{"compound": "Ag₃VTe₄", "space_group": "P4̄3m", "system": "ε_biax = -2% in the (110) plane", "method": "HISS", "lowest zone-centre optic mode frequency (negative when imaginary) [1/cm]": 32.49}
{"compound": "FeNi₂Te₄", "space_group": "C2/m", "system": "ε_biax = +1% in the (001) plane", "method": "BLYP", "average DOS within approximately ±0.2 eV of the Fermi level [states/eV per atom]": 0.853}
{"compound": "MnAl₂", "space_group": "P4/mmm", "method": "HSE06", "remark": "doubtful", "average volume per atom [Å3/atom]": 17.8}
{"compound": "Ta₂Ni₃Rh", "space_group": "R3̄m", "method": "HSE06", "enthalpy of formation [eV/atom]": -0.20}
{"compound": "SrSnP", "space_group": "P4/nmm", "method": "OFR2", "average DOS within approximately ±0.2 eV of the Fermi level [states/eV per atom]": 0.270}
{"compound": "SnSi₃C₂Ge₂", "space_group": "Pmm2", "method": "PBEsol", "lowest zone-centre optic mode frequency (negative when imaginary) [1/cm]": 53.38}
{"compound": "MnRe3Ga4Si4", "space_group": "I4mm", "system": "+3% uniaxial strain along [110]", "method": "PET-MAD-S 1.6 (machine-learned potential)", "remark": "without LO-TO splitting", "highest optical phonon frequency at Γ [1/cm]": 428}
{"compound": "Ba3SiSe4O", "space_group": "R3m", "method": "PBEsol", "bulk modulus K [GPa]": 38}
{"compound": "HfAu₄Zn", "space_group": "Cmmm", "method": "r²SCAN", "average volume per atom [Å3/atom]": 17.5}
{"compound": "SnB₂TiO₆", "space_group": "R3̄", "method": "SOGGA", "average volume per atom [Å3/atom]": 11.0}
{"compound": "Mg₂Hg₂ZnS₅", "space_group": "I4̄m2", "method": "r²SCAN", "remark": "without LO-TO splitting", "highest optical phonon frequency at Γ [1/cm]": 376}
{"compound": "BaMg4La", "space_group": "F-43m", "method": "r²SCAN", "length of lattice vector a [Å]": 9.055, "mass density [g/cm3]": 3.341, "average nearest-neighbour interatomic distance [Å]": 3.360}
{"compound": "Al3BN4", "space_group": "P-43m", "method": "rev-vdW-DF2", "average volume per atom [Å3/atom]": 9.4}
{"compound": "Hf₂S", "space_group": "P6₃/mmc", "system": "ε_biax = -1.2% in the (101̄0) plane", "method": "MACE-MPA-0 (machine-learned potential)", "strain energy [meV/atom]": 4.470, "average of the two in-plane principal stresses (tension taken as positive) [GPa]": -3.062}
{"compound": "CsMgAgS₂", "space_group": "Cmme", "system": "ε_biax = +3% in the (010) plane", "method": "PBEsol", "calculated energy band gap [eV]": 2.47}
{"compound": "full-Heusler MnFe₂Si", "system": "+2.4% [110]/[001] shear strain", "method": "v2-sregTM", "calculated energy band gap [eV]": 0.00}